Computed values

Calculations on the reaction Rh(acac)(CO)2(g) + 3 N2O(g) → Rh(s) + 7 CO(g) + 7/2 H2(g) + 3 N2(g) (acac: acetylacetonate) with RPBE//rev-vdW-DF2 (remark: this method missed its lab check, putting depositions too far uphill) yield a reaction energy without zero-point or thermal corrections of 0.36 eV, a reaction free energy at 200 °C with each gas at 1 bar of -7.41 eV, a reaction free energy at 300 °C with each gas at 1 bar of -8.77 eV and a reaction free energy at 400 °C with each gas at 1 bar of -10.13 eV.
Calculations on the reaction Ru(cod)(CO)3(g) + 4 N2H4(g) → Ru(s) + 8 HCN(g) + 3 CO(g) + 10 H2(g) (cod: 1,5-cyclooctadiene) with r2SCAN+rVV10//rev-vdW-DF2 (remark: this method missed its lab check, putting depositions too far uphill) yield a reaction energy without zero-point or thermal corrections of 14.04 eV, a reaction free energy at 200 °C with each gas at 1 bar of 0.22 eV, a reaction free energy at 300 °C with each gas at 1 bar of -2.05 eV and a reaction free energy at 400 °C with each gas at 1 bar of -4.35 eV.
Calculations on the reaction MoO2Br2(g) + H2O(g) → Mo(s) + 3/2 O2(g) + 2 HBr(g) with rev-vdW-DF2 (remark: this method missed its lab check, putting depositions too far uphill) yield a reaction energy without zero-point or thermal corrections of 7.91 eV, a reaction free energy at 200 °C with each gas at 1 bar of 6.78 eV, a reaction free energy at 300 °C with each gas at 1 bar of 6.60 eV and a reaction free energy at 400 °C with each gas at 1 bar of 6.41 eV.
With RPBE//rev-vdW-DF2, we obtain for the reaction Ir(C2H4)2(acac)(g) + 35/4 O2(g) → Ir(s) + 7 CO2(g) + 2 CO(g) + 4 H2(g) + 7/2 H2O(g) (acac: acetylacetonate) (remark: this method missed its lab check, putting depositions too far uphill) a reaction energy without zero-point or thermal corrections of -33.42 eV, a reaction free energy at 200 °C with each gas at 1 bar of -38.20 eV, a reaction free energy at 300 °C with each gas at 1 bar of -39.06 eV and a reaction free energy at 400 °C with each gas at 1 bar of -39.93 eV.
With RPBE//rev-vdW-DF2, we obtain for the reaction MoOCl4(g) + 5 SiH3N(CH3)2(g) → MoSi2(s) + 5 CH3NCH2(g) + 2 SiCl2(g) + SiO(g) + 10 H2(g) (remark: this method missed its lab check, putting depositions too far uphill) a reaction energy without zero-point or thermal corrections of 6.42 eV, a reaction free energy at 200 °C with each gas at 1 bar of -2.22 eV, a reaction free energy at 300 °C with each gas at 1 bar of -3.75 eV and a reaction free energy at 400 °C with each gas at 1 bar of -5.29 eV.
Calculations on the reaction 3 Al(C2H5)3(g) + IrF6(g) → IrAl(s) + 2 AlF3(g) + 9 C2H4(g) + 9/2 H2(g) with rev-vdW-DF2 (remark: this method missed its lab check, putting depositions too far uphill) yield a reaction energy without zero-point or thermal corrections of -7.31 eV, a reaction free energy at 200 °C with each gas at 1 bar of -15.79 eV, a reaction free energy at 300 °C with each gas at 1 bar of -17.28 eV and a reaction free energy at 400 °C with each gas at 1 bar of -18.76 eV.
Calculations on the reaction 3 Mo(PF3)6(g) + SiH4(g) → Mo3Si(s) + 18 PF3(g) + 2 H2(g) with optB88-vdW//rev-vdW-DF2 (remark: this method missed its lab check, putting depositions too far uphill) yield a reaction energy without zero-point or thermal corrections of 8.28 eV, a reaction free energy at 200 °C with each gas at 1 bar of -5.42 eV, a reaction free energy at 300 °C with each gas at 1 bar of -7.99 eV and a reaction free energy at 400 °C with each gas at 1 bar of -10.51 eV.
With optB88-vdW//rev-vdW-DF2, we obtain for the reaction Co(acac)2(g) + 2 SiH3CH3(g) → CoSi2(s) + 2 C2H4(g) + 2 C2H2(g) + 4 CO(g) + 7 H2(g) (acac: acetylacetonate) (remark: this method missed its lab check, putting depositions too far uphill) a reaction energy without zero-point or thermal corrections of 11.11 eV, a reaction free energy at 200 °C with each gas at 1 bar of 1.73 eV, a reaction free energy at 300 °C with each gas at 1 bar of 0.08 eV and a reaction free energy at 400 °C with each gas at 1 bar of -1.57 eV.
Calculations on the reaction CoCp(CO)2(g) + 16/7 Al(CH3)3(g) → CoAl(s) + 9/7 Al(CH3)2Cp(g) + 2 CO(g) + 20/7 CH4(g) with optB88-vdW//rev-vdW-DF2 (remark: this method missed its lab check, putting depositions too far uphill) yield a reaction energy without zero-point or thermal corrections of -0.89 eV, a reaction free energy at 200 °C with each gas at 1 bar of -2.25 eV, a reaction free energy at 300 °C with each gas at 1 bar of -2.52 eV and a reaction free energy at 400 °C with each gas at 1 bar of -2.78 eV.
Calculations on the reaction Rh(acac)(CO)2(g) + 2 SiH2Cl2(g) → RhSi(s) + CH3CCH(g) + SiCl2(g) + CH2CO(g) + 2 CO(g) + 1/2 H2(g) + 2 HCl(g) + H2O(g) (acac: acetylacetonate) with optB88-vdW//rev-vdW-DF2 (remark: this method missed its lab check, putting depositions too far uphill) yield a reaction energy without zero-point or thermal corrections of 5.88 eV, a reaction free energy at 200 °C with each gas at 1 bar of 1.63 eV, a reaction free energy at 300 °C with each gas at 1 bar of 0.82 eV and a reaction free energy at 400 °C with each gas at 1 bar of 0.02 eV.
Calculations on the reaction Ru(chd)(CO)3(g) + 6 AlH3(N(CH3)3)(g) → RuAl6(s) + C6H6(g) + 6 N(CH3)3(g) + 3 CO(g) + 10 H2(g) (chd: 1,3-cyclohexadiene) with RPBE//rev-vdW-DF2 (remark: this method missed its lab check, putting depositions too far uphill) yield a reaction energy without zero-point or thermal corrections of -1.29 eV, a reaction free energy at 200 °C with each gas at 1 bar of -9.73 eV, a reaction free energy at 300 °C with each gas at 1 bar of -11.33 eV and a reaction free energy at 400 °C with each gas at 1 bar of -12.94 eV.
Calculations on the reaction Ni(PF3)4(g) + 1/2 Si2H6(g) → NiSi(s) + 4 PF3(g) + 3/2 H2(g) with RPBE//rev-vdW-DF2 (remark: this method missed its lab check, putting depositions too far uphill) yield a reaction energy without zero-point or thermal corrections of 0.46 eV, a reaction free energy at 200 °C with each gas at 1 bar of -2.54 eV, a reaction free energy at 300 °C with each gas at 1 bar of -3.10 eV and a reaction free energy at 400 °C with each gas at 1 bar of -3.65 eV.
With RPBE//rev-vdW-DF2, we obtain for the reaction Ru(CO)5(g) + 2 [Al(CH3)2Cl]2(g) → RuAl2(s) + 2 Al(CH3)Cl2(g) + 5 CO(g) + 6 CH3(g) (remark: this method missed its lab check, putting depositions too far uphill) a reaction energy without zero-point or thermal corrections of 13.37 eV, a reaction free energy at 200 °C with each gas at 1 bar of 5.63 eV, a reaction free energy at 300 °C with each gas at 1 bar of 4.21 eV and a reaction free energy at 400 °C with each gas at 1 bar of 2.81 eV.
Calculations on the reaction 3 Rh(acac)(CO)2(g) + 8 SiH2I2(g) → Rh3Si4(s) + 4 SiI4(g) + 3 CH3CCH(g) + 3 CH2CO(g) + 6 CO(g) + 13/2 H2(g) + 3 H2O(g) (acac: acetylacetonate) with r2SCAN+rVV10//rev-vdW-DF2 (remark: this method missed its lab check, putting depositions too far uphill) yield a reaction energy without zero-point or thermal corrections of 8.61 eV, a reaction free energy at 200 °C with each gas at 1 bar of -1.58 eV, a reaction free energy at 300 °C with each gas at 1 bar of -3.50 eV and a reaction free energy at 400 °C with each gas at 1 bar of -5.41 eV.
Calculations on the reaction Ru(acac)3(g) + 1/2 Si2H6(g) → RuSi(s) + 3 CH3CHO(g) + 3 C2H4(g) + 3 CO(g) (acac: acetylacetonate) with optB88-vdW//rev-vdW-DF2 (remark: this method missed its lab check, putting depositions too far uphill) yield a reaction energy without zero-point or thermal corrections of 4.68 eV, a reaction free energy at 200 °C with each gas at 1 bar of -1.65 eV, a reaction free energy at 300 °C with each gas at 1 bar of -2.86 eV and a reaction free energy at 400 °C with each gas at 1 bar of -4.06 eV.